Compound & Symmetry & System & Theory & Remark & Surface energy σ [J/m²] & experiment \\
\hline
TiTaC & P3m1, trigonal & (11-20) facet, 7.6 Å thin film & DFT (PBEsol) & - & 3.26 & - \\
Au2InSnSb2 & R3m & (11-20) surface, 4.8 Å film & MACE-MPA-0 (machine-learned potential) & - & 0.34 & - \\
Ta₂NbC₃ & P-3m1, trigonal & (10-10) facet, 5.4 Å thin film & SevenNet-0 (machine-learned potential) & - & 3.17 & - \\
ZrCuSiAs & P4/nmm, tetragonal & (100) facet, 5.5 Å thin film & DFT (PBEsol) & - & 1.91 & - \\
ε-iron & - & (0001) facet, 9.6 Å thin film & DFT-LDA & doubtful: it includes the strain energy of another functional's geometry & 3.59 & Fe (α (bcc), Im-3m): mean surface energy 2.2 J/m² \\
L12 La₃In & - & (111) facet, 8.8 Å thin film & PET-OMat-S (machine-learned potential) & - & 0.61 & - \\
dicalcium nitride (Ca₂N) & R-3m, rhombohedral & (11-20) facet, 10.7 Å thin film & DFT-LDA & doubtful: it includes the strain energy of another functional's geometry & 0.94 & - \\
VReSi₄ & C2/m, monoclinic & (100) facet, 7.7 Å thin film & DFT (PBEsol) & doubtful: it includes the strain energy of another functional's geometry & 2.60 & - \\
α-quartz SiO2 & P3221 & (0001) surface, 9.1 Å film & SevenNet-l3i5 (machine-learned potential) & - & 2.19 & SiO2 (quartz, P3121): mean surface energy 0.78 J/m² (powder) \\
VSiC₂ & R3m, rhombohedral & (11-20) facet, 6.2 Å thin film & PET-OMAD-S (machine-learned potential) & - & 2.32 & - \\
YRh₂Ge₂ & I4/mmm, tetragonal & (100) facet, 8.2 Å thin film & DFT (PBEsol) & - & 1.82 & - \\
LaBa2TaO6 & C2/m & (010) surface, 12.1 Å film & MACE-MPA-0 (machine-learned potential) & - & 1.05 & - \\
Ti2VC2N & I4mm & (110) surface, 8.4 Å film & DFT (PBEsol) & - & 1.53 & - \\
zirconium nitride fluoride (ZrNF) & F-43m, cubic & (110) facet, 9.1 Å thin film & DFT (PBE) & doubtful: it includes the strain energy of another functional's geometry & 0.82 & - \\
Lu₂Pd₂Pb & P4/mbm, tetragonal & (100) facet, 7.7 Å thin film & PET-OMat-S (machine-learned potential) & - & 0.96 & - \\
tetragonal zirconia & - & (100) facet, 3.6 Å thin film & DFT-LDA & doubtful: it includes the strain energy of another functional's geometry & 1.15 & ZrO2 (tetragonal, P42/nmc): mean surface energy 0.9 J/m² (nanostructure, surface enthalpy, nanocrystalline samples, area from XRD crystallite size, oxide melt solution calorimetry) \\
TiPdSi₂ & Pmc2₁, orthorhombic & (010) facet, 4.8 Å thin film & DFT (PBEsol) & - & 1.44 & - \\
MgCuAl2 & Cmcm & (001) surface, 7.0 Å film & DFT (PBEsol) & - & 1.57 & - \\
wurtzite CdSe & P63mc & (10-10) surface, 15.2 Å film & PET-MAD-S 1.6 (machine-learned potential) & - & 0.32 & - \\
SrCaCd4Sb4 & C2/m & (010) surface, 4.7 Å film & DFT (r2SCAN) & doubtful: it includes the strain energy of another functional's geometry & 0.49 & - \\
Pd2Si & P-62m & (10-10) surface, 5.7 Å film & MACE-MPA-0 (machine-learned potential) & - & 1.40 & - \\
TiFeB₂ & Pmn2₁, orthorhombic & (110) facet, 8.0 Å thin film & DFT (PBE) & not the ground state & 2.91 & - \\
FeCoB & Fmmm, orthorhombic & (110) facet, 5.3 Å thin film & DFT (PBEsol) & - & 3.05 & - \\
NbIrSi & Pnma, orthorhombic & (001) facet, 10.9 Å thin film & DFT (PBEsol) & - & 3.13 & - \\